First-principles data

compound; symmetry; system; theory; remark; isotropic part of the ²⁵Mg hyperfine tensor [MHz]; axial component b of the ²⁵Mg hyperfine tensor (A_∥ = A_iso + 2b) [MHz]
MgO; Fm-3m, #225; N_O-Ga_Mg associate, charge -1, spin 1/2, about C4v symmetry, nucleus: Mg with 1 N at 2.08 Å and 5 O at 2.12 to 2.13 Å, 3.98 Å from the atom with the most spin; PBEsol on HSE06 geometries; "this charge is never the stable one; the isotropic part lacks core polarization"; -10.4; -0.27